According to HSE06, a silicon monovacancy adjacent to a magnesium atom occupying a silicon lattice site (VSi–MgSi) in 4H-SiC (on the hexagonal site of Si and the quasi-cubic site of Si, net spin 2 μB at charge -2 and 3 μB at charge -3) (remark: the same atoms are lower as another defect; the spin is unsure; may be a broken-symmetry spin state; the pair isn't bound at some charges; such values missed their lab check) has a PL band width W(0 K) for electron capture by the -2 state of 0.32 eV and an emission FWHM at 0 K for hole capture in charge state -3 of 0.32 eV.
At the HISS level, a silver atom occupying a hafnium lattice site (AgHf) in hafnium zirconium oxide (HfZrO4) [Pc] (net spin 1 μB at charge -2 and 0 μB at charge -3) (remark: the host also self-traps holes; such values missed their lab check) shows an emission FWHM at 0 K for hole capture in charge state -3 of 0.56 eV.
According to HSE06, a carbon interstitial (C_i) in diamond cubic Si [Fd-3m] (net spin 1 μB at charge +1 and 0 μB at charge 0) (remark: such values missed their lab check) has a PL band width W(0 K) for electron capture by the +1 state of 0.14 eV and an emission FWHM at 0 K for hole capture in charge state 0 of 0.14 eV.
According to HSE06, a gallium monovacancy adjacent to a tungsten atom occupying an indium lattice site (VGa–WIn) in indium gallium zinc oxide (InGaZnO4) [P2/m] (with its cations ordered, on the In site with 6 O neighbours at a mean 2.19 Å, net spin 2 μB at charge +2 and 1 μB at charge +1) (remark: such values missed their lab check) has a PL band width W(0 K) for electron capture by the +2 state of 0.44 eV.
According to HISS, an aluminum monovacancy adjacent to a silicon atom occupying an aluminum lattice site (VAl–SiAl) in wurtzite AlN (net spin 3 μB at charge +1 and 2 μB at charge 0) (remark: the spin is unsure; such values missed their lab check) has a PL band width W(0 K) for electron capture by the +1 state of 0.51 eV and an emission FWHM at 0 K for hole capture in charge state 0 of 0.60 eV.
At the r2SCAN level, a palladium atom occupying a magnesium lattice site (PdMg) in rocksalt MgO (net spin 2 μB at charge 0 and 1 μB at charge -1) (remark: such values missed their lab check) shows an emission FWHM at 0 K for hole capture in charge state -1 of 0.68 eV.
At the HISS level, a hydrogen interstitial adjacent to a niobium atom occupying a hafnium lattice site (H_i–Nb_Hf) in monoclinic HfO2 (net spin 0 μB at charge +2 and 1 μB at charge +1, in a metastable form at charge +1) (remark: the pair isn't bound at some charges; the host also self-traps holes; such values missed their lab check) shows an emission FWHM at 0 K for hole capture in charge state +1 of 0.60 eV.
According to HISS, a boron atom occupying a silicon lattice site (BSi) in hafnon (HfSiO4) (net spin 1 μB at charge 0 and 0 μB at charge -1) (remark: such values missed their lab check) has a PL band width W(0 K) for electron capture by the 0 state of 0.60 eV.
According to r2SCAN, Bi on B's site in cubic BAs [F-43m] (net spin 1 μB at charge +1 and 0 μB at charge 0) (remark: such values missed their lab check) has a PL band width W(0 K) for electron capture by the +1 state of 0.04 eV and an emission FWHM at 0 K for hole capture in charge state 0 of 0.10 eV.
At the HISS level, In on C's site in C [Fd-3m] (net spin 1 μB at charge 0 and 0 μB at charge -1) (remark: such values missed their lab check) shows a PL band width W(0 K) for electron capture by the 0 state of 0.33 eV and an emission FWHM at 0 K for hole capture in charge state -1 of 0.31 eV.
At the HSE06 level, a hydrogen interstitial adjacent to a silicon monovacancy (H_i–V_Si) in beta-Si3N4 (net spin 0 μB at charge +1 and 1 μB at charge 0, in a metastable form at charge 0) (remark: the same atoms are lower as another defect; such values missed their lab check) shows a PL band width W(0 K) for electron capture by the +1 state of 0.62 eV.
According to r2SCAN, nitrogen on the boron site (NB) in BN [F-43m] (net spin 1 μB at charge +1 and 0 μB at charge 0) (remark: such values missed their lab check) has a PL band width W(0 K) for electron capture by the +1 state of 0.68 eV and an emission FWHM at 0 K for hole capture in charge state 0 of 0.69 eV.
According to HISS, an antimony atom occupying a lanthanum lattice site (SbLa) in hexagonal La2O3 [P-3m1] (net spin 0 μB at charge +2 and 1 μB at charge +1, in a metastable form at charge +2) (remark: one charge is never the lowest (negative U); such values missed their lab check) has a PL band width W(0 K) for electron capture by the +2 state of 0.57 eV.
At the HSE06 level, an iron atom occupying an yttrium lattice site (FeY) in bixbyite Y2O3 (on the Y site with 6 O neighbours at a mean 2.28 Å, net spin 4 μB at charge +1 and 5 μB at charge 0) (remark: such values missed their lab check) shows a PL band width W(0 K) for electron capture by the +1 state of 0.64 eV.
At the HSE06 level, a titanium atom occupying a gallium lattice site (TiGa) in monoclinic Ga2O3 (on the Ga site with 6 O neighbours at a mean 2.00 Å, net spin 0 μB at charge +1 and 1 μB at charge 0) (remark: the host also self-traps holes; such values missed their lab check) shows an emission FWHM at 0 K for hole capture in charge state 0 of 0.58 eV.
At the DD-r²SCAN level, a fluorine atom occupying an oxygen lattice site (FO) in monoclinic ZrO2 (on the O site with 3 Zr neighbours at a mean 2.09 Å, net spin 0 μB at charge +1 and 1 μB at charge 0) (remark: the host also self-traps holes; such values missed their lab check) shows an emission FWHM at 0 K for hole capture in charge state 0 of 0.57 eV.
At the HISS level, a nitrogen monovacancy adjacent to a manganese atom occupying a gallium lattice site (VN–MnGa) in wurtzite GaN (net spin 3 μB at charge +2 and 4 μB at charge +1) (remark: a lower electronic state was found; such values missed their lab check) shows a PL band width W(0 K) for electron capture by the +2 state of 0.49 eV.
According to HSE06, a hydrogen interstitial (H_i) in zincblende GaP (net spin 1 μB at charge 0 and 0 μB at charge -1, in a metastable form at charge 0) (remark: one charge is never the lowest (negative U); such values missed their lab check) has a PL band width W(0 K) for electron capture by the 0 state of 0.14 eV and an emission FWHM at 0 K for hole capture in charge state -1 of 0.16 eV.
According to HSE06, a tungsten interstitial (W_i) in α-Al2O3 [R-3c] (net spin 1 μB at charge -1 and 0 μB at charge -2) (remark: one charge is never the lowest (negative U); such values missed their lab check) has an emission FWHM at 0 K for hole capture in charge state -2 of 0.68 eV.
According to HISS, an osmium atom occupying a gallium lattice site (OsGa) in zincblende GaAs [F-43m] (net spin 0 μB at charge +1 and 1 μB at charge 0) (remark: such values missed their lab check) has a PL band width W(0 K) for electron capture by the +1 state of 0.13 eV and an emission FWHM at 0 K for hole capture in charge state 0 of 0.13 eV.
At the r2SCAN level, a zirconium atom occupying a cadmium lattice site (ZrCd) in cubic CdTe (net spin 0 μB at charge +2 and 1 μB at charge +1) (remark: such values missed their lab check) shows a PL band width W(0 K) for electron capture by the +2 state of 0.13 eV and an emission FWHM at 0 K for hole capture in charge state +1 of 0.13 eV.
According to DD-r²SCAN, a hydrogen interstitial adjacent to a silicon monovacancy (H_i–V_Si) in α-quartz SiO2 [P3_221] (net spin 1 μB at charge -2 and 0 μB at charge -3, in a metastable form at charge -2) (remark: one charge is never the lowest (negative U); an unsure charge correction; such values missed their lab check) has a PL band width W(0 K) for electron capture by the -2 state of 0.69 eV and an emission FWHM at 0 K for hole capture in charge state -3 of 0.68 eV.
At the r2SCAN level, a hydrogen interstitial adjacent to a germanium monovacancy (H_i–V_Ge) in zincblende SiGe [F-43m] (an ordered alloy, net spin 0 μB at charge -1 and 1 μB at charge -2) (remark: the same atoms are lower as another defect; the spin is unsure; such values missed their lab check) shows an emission FWHM at 0 K for hole capture in charge state -2 of 0.09 eV.
At the r2SCAN level, a phosphorus atom occupying a silicon lattice site (PSi) in zircon-type ZrSiO4 (net spin 1 μB at charge -2 and 0 μB at charge -3, in a metastable form at charge -2) (remark: it has rearranged away from the named sites; one charge is never the lowest (negative U); such values missed their lab check) shows an emission FWHM at 0 K for hole capture in charge state -3 of 0.54 eV.
According to DD-r²SCAN, a scandium atom occupying a silicon lattice site (ScSi) in sinoite (Si2N2O) (net spin 1 μB at charge 0 and 0 μB at charge -1) (remark: such values missed their lab check) has a PL band width W(0 K) for electron capture by the 0 state of 0.66 eV.
At the HSE06 level, a technetium atom occupying a titanium lattice site (TcTi) in rutile (TiO2) (net spin 3 μB at charge 0 and 2 μB at charge -1) (remark: depends on the cell's size; the host also self-traps holes; such values missed their lab check) shows an emission FWHM at 0 K for hole capture in charge state -1 of 0.50 eV.